At the HISS level, MgZnSe$_{2}$ [Cm] shows a directionally averaged hole effective mass (harmonic mean) of 0.417 m_0, a Voigt–Reuss–Hill shear modulus of 23.44 GPa, an E$_{VRH}$ of 62.05 GPa, a frequency of the highest optical mode at Γ in the computed cell of 307.9 cm⁻¹, a Poisson's ratio from the Hill-averaged bulk and shear moduli of 0.324 and a longitudinal wave speed c$_{L}$ in a polycrystal of 4.618 km s⁻¹.
At the DFT-PBEsol level, NbIrPb [F$\bar{4}$3m] (remark: doubtful) shows a directionally averaged hole effective mass (harmonic mean) of 0.701 m_0.
According to r²SCAN+D3(BJ), LaHgO$_{6}$I [P312] has a directionally averaged hole effective mass (harmonic mean) of 3.529 m_0.
At the r²SCAN+D3(BJ)-ATM level, CaSnN2 [I-42d] shows a directionally averaged hole effective mass (harmonic mean) of 0.770 m_0.
According to LMBJ, Cs$_{3}$RbAu$_{2}$HCl [Pm] has a directionally averaged hole effective mass (harmonic mean) of 1.624 m_0.
According to DFT-PBEsol, Cd$_{2}$Zn$_{4}$S$_{3}$Se$_{3}$ [P3m1] has a directionally averaged hole effective mass (harmonic mean) of 0.319 m_0, a Voigt–Reuss–Hill shear modulus of 24.30 GPa, an E$_{VRH}$ of 64.66 GPa, a c$_{11}$ of 94.46 GPa and a c$_{12}$ of 47.48 GPa.
According to MS-B86bl, Sr$_{2}$SnF$_{8}$ [C2/m] (remark: doubtful) has a directionally averaged hole effective mass (harmonic mean) of 2.972 m_0.
At the DFT-r2SCAN level, Lu$_{2}$S$_{2}$Se [Immm] (remark: doubtful) shows a directionally averaged hole effective mass (harmonic mean) of 0.390 m_0.
At the DFT-r2SCAN level, K$_{6}$Ag$_{2}$IBr$_{3}$ [C2] (remark: doubtful) shows a directionally averaged hole effective mass (harmonic mean) of 1.756 m_0.
According to DFT-PBEsol, LiSr$_{2}$CuAs$_{2}$ [P$\bar{6}$m2] has a directionally averaged hole effective mass (harmonic mean) of 0.109 m_0, a Voigt–Reuss–Hill shear modulus of 40.76 GPa, an E$_{VRH}$ of 97.40 GPa, a c$_{11}$ of 125.3 GPa and a c$_{12}$ of 27.22 GPa.
According to DFT-PBEsol, KBiSe2 [R3m] has a directionally averaged hole effective mass (harmonic mean) of 1.214 m_0, a Voigt–Reuss–Hill shear modulus of 18.74 GPa, an E$_{VRH}$ of 47.67 GPa, a c$_{11}$ of 61.74 GPa and a c$_{12}$ of 23.70 GPa.
At the MGGAC level, BeCdSe$_{2}$ [Pmc2$_{1}$] shows a directionally averaged hole effective mass (harmonic mean) of 0.545 m_0.
According to SG4, NaInSeTe [R3m] (remark: doubtful) has a directionally averaged hole effective mass (harmonic mean) of 0.586 m_0.
At the DFT-r2SCAN level, ZnIn$_{3}$PTe$_{2}$Se$_{2}$ [P1] shows a directionally averaged hole effective mass (harmonic mean) of 0.239 m_0, a frequency of the highest optical mode at Γ in the computed cell of 322.9 cm⁻¹ and an E$_{mix}$ (ref. ZnIn$_{3}$PTe$_{4}$ and ZnIn$_{3}$PSe$_{4}$, both P1) of 7.261 meV per atom.
According to vdW-DF3-opt2, CsZnAs [P$\bar{6}$m2] (remark: doubtful: the gap is so narrow that the bands may be inverted) has a directionally averaged hole effective mass (harmonic mean) of 0.141 m_0.
According to DFT-r2SCAN, NaK$_{2}$I$_{3}$ [I4/mmm] has a directionally averaged hole effective mass (harmonic mean) of 1.136 m_0.